DFT results

Compound	Symmetry	Case	Method	Remark	Result
gallium zinc oxide (amorphous, 5 Ga per 1 Zn)	-	O atom (bonded to 3 Ga; 2.70 Å from the defect) at an O vacancy holding two H (charge +2; as one H on metal and a hydroxyl; the missing O was bonded to 3 Ga; nearest metals Ga at 1.8 Å, Ga at 2.0 Å, Ga at 2.2 Å, Ga at 3.1 Å and Zn at 3.6 Å)	r2SCAN	not checked against measurements; a learned potential made the glass; without the cell's charged background, about 0.2 eV higher per unit of positive charge; with the core hole its sign may differ	O 1s XPS binding energy shift (initial-state approximation) referenced to the mean of all O sites in the defect-free film 0.28 eV; initial-state O 1s core-level shift (CLS) from the same atom's binding energy in the pristine structure 0.29 eV
alpha-aluminium oxide	R$\bar{3}$c	Ga$_\text{Al}$–Y$_\text{Al}$, charge -1, spin 1/2, about C1 symmetry, nucleus: Y with 6 O at 2.03 to 2.34 Å, part of the defect, 2.75 Å from the atom with the most spin	HSE06	this charge is never the stable one; the isotropic part lacks core polarization	⁸⁹Y hyperfine A-tensor eigenvalue of smallest magnitude -15.9 MHz; intermediate-magnitude principal component of A(⁸⁹Y) -17.5 MHz; ⁸⁹Y hyperfine A-tensor eigenvalue of largest magnitude -22.6 MHz
elementary step SiCl$_{2}$* + * → SiCl* + Cl* on Mo$_{5}$Si$_{3}$(110) with Si termination	-	-	harmonic transition-state theory on r2SCAN+rVV10//rev-vdW-DF2	the same calculation in rev-vdW-DF2 missed its lab check on barriers	lg(k$_{fwd}$/s⁻¹) at 200 °C 3.3; lg(k$_{fwd}$/s⁻¹) at 300 °C 4.9; lg(k$_{fwd}$/s⁻¹) at 400 °C 6.1; log10 of the reverse rate constant in s⁻¹ at 300 °C, per site at unit coverages 1.9; log10 of the reaction probability per gas-surface collision at 300 °C 0.0
amorphous InGaZnO_x (In/Ga/Zn molar ratio 10/1/1)	-	O atom (bonded to 3 In and 1 Zn; 3.11 Å from the defect) at an O vacancy (charge 0; the missing O was bonded to 2 In and 1 Ga; nearest metals In at 1.7 Å, Ga at 1.8 Å, In at 2.6 Å, Zn at 3.7 Å and Ga at 3.8 Å)	HSE06 on r2SCAN geometries	such values missed their lab check; a learned potential made the glass; the sign means little, as η is near 1	¹⁷O quadrupolar coupling constant C_Q -2.86 MHz
the reaction AlH2(dmap)* → AlH(dmap)* + H* on Al-terminated NiAl(100)	-	dmap: 1-dimethylamino-2-propoxide	RPBE//rev-vdW-DF2	this method puts whole depositions too far uphill	ΔE of reaction with adsorbates at infinite separation 0.09 eV
AlN (aluminum nitride)	-	Pt$_\text{Al}$, net spin 3 μB at charge 0 and 2 μB at charge -1	HISS	such values missed their lab check	reorganization energy in charge state 0, from the optimized geometry of charge state -1 0.65 eV; Huang–Rhys factor S for relaxation in charge state 0 from the geometry of charge state -1 13; effective harmonic phonon energy of the q = 0 potential energy curve in the 0/-1 configuration coordinate diagram 41 meV; reorganization energy in charge state -1, from the optimized geometry of charge state 0 0.66 eV; Huang–Rhys factor S for relaxation in charge state -1 from the geometry of charge state 0 13; effective harmonic phonon energy of the q = -1 potential energy curve in the 0/-1 configuration coordinate diagram 41 meV
amorphous InGaZnO_x (In/Ga/Zn molar ratio 2/1/3)	-	O atom (bonded to 1 In and 2 Zn at 1.90 to 2.08 Å), defect-free, quenched sample 6	LAK on r2SCAN geometries	such values missed their lab check; a learned potential made the glass; the sign means little, as η is near 1	¹⁷O quadrupolar coupling constant C_Q 2.92 MHz
Ti$_{2}$AlC	P6$_{3}$/mmc	La$_\text{Al}$	r2SCAN	-	net Bader charge of lanthanum 0.14 e; local magnetic moment on La 0 μ_B; Ω$_{rel}$ 10.4 Å3; shortest La-Ti interatomic distance 2.94 Å; shortest La-Al interatomic distance 3.21 Å
monoclinic HfO2	P21/c	Si on Hf's site next to W on Hf's site, charge 0, spin 1, about C1 symmetry, nucleus: W with 7 O at 2.03 to 2.36 Å, part of the defect and with the most spin	HSE06	-	spin-up minus spin-down electron count in the atom's Voronoi cell 1.530 electrons; PAW-sphere s spin population of the atom 0.088 electrons; PAW-sphere p spin population of the atom 0.005 electrons; N$_{d}$↑ − N$_{d}$↓ in the atom's PAW sphere 1.438 electrons; f-projected spin magnetization within the atom's PAW sphere 0.001 electrons
ZnSe (zinc(II) selenide)	-	H$_\text{i}$–H$_\text{i}$, charge 0, D2d symmetry, local vibrational mode: the 3rd highest of 3, mainly a rattling of the whole H2 molecule	r2SCAN	-	deuterium isotope shift of the vibrational frequency in the harmonic approximation (both defect H atoms replaced by D) -171.8 cm-1; H/D wavenumber ratio in the harmonic approximation on deuteration of both of the defect's hydrogen atoms 1.401
oxygen vacancy near the SiO$_{2}$/Si(001) interface	-	3.1 Å into the amorphous SiO2 from interface 2, at a site bonded to 2 Si	HISS	one site in one model; shallow levels aren't counted	charge state stable for all Fermi levels in the Si band gap 0.00 e
ordered Hf$_{0.5}$Zr$_{0.5}$O$_{2}$	Pc	C$_\text{O}$–W$_\text{Hf}$, polar orthorhombic phase, Hf and Zr in alternate (001) planes, charge -1, spin 1/2, on the O site with 1 Hf and 2 Zr at a mean 2.11 Å, about C1 symmetry, nucleus: Hf with 7 O at 2.03 to 2.28 Å, 3.75 Å from the atom with the most spin	HSE06	-	spin-up minus spin-down electron count in the atom's Voronoi cell 0.003 electrons; N$_{d}$↑ − N$_{d}$↓ in the atom's PAW sphere 0.003 electrons
β-silicon nitride	-	C$_\text{Si}$–Hf$_\text{Si}$, charge +1, spin 1/2, about C1 symmetry, nucleus: N with 2 Si at 1.73 Å, with the most spin	r2SCAN on HSE06 geometries	-	C$_{Q}$(¹⁴N) 4.69 MHz; spin-up minus spin-down electron count in the atom's Voronoi cell 0.729 electrons
amorphous InGaZnO_x (In/Ga/Zn molar ratio 2/3/1)	-	O atom (bonded to 3 In; to 4 In without the defect; 1.86 Å from the defect) at an O vacancy (charge +2; the missing O was bonded to 4 In; nearest metals In at 2.0 Å, In at 2.3 Å, In at 2.3 Å, In at 2.4 Å and Ga at 3.8 Å)	r2SCAN	not checked against measurements; a learned potential made the glass; includes a lasting rearrangement of the glass; without the cell's charged background, about 0.2 eV higher per unit of positive charge; with the core hole its sign may differ	O 1s XPS binding energy shift (initial-state approximation) referenced to the mean of all O sites in the defect-free film -0.11 eV; initial-state O 1s core-level shift (CLS) from the same atom's binding energy in the pristine structure 0.34 eV
1T-hafnium disulphide	-	Ni$_\text{Hf}$	HSE06	a charge may not be stable; this method missed its lab check on levels	PL FWHM (300 K, electron capture, initial charge -1) 0.43 eV
amorphous SiO2 with 4.1 OH per nm²	-	band of the Si-O stretch of OH bonded to Si (mixed with the bend of OH bonded to Si; motion of the slab's own bonds; the higher in wavenumber of 2 such; one mode per cell) at the reacting site after the step O-H* + SiCl4 → O-SiCl3* + HCl, 1.5 nm² cell	rev-vdW-DF2	such values missed their lab check in r2SCAN+rVV10; one small patch, and a learned potential made the glass; the product may have lower forms; less sure, as it couples to atoms that were held	harmonic normal-mode frequency 939 cm-1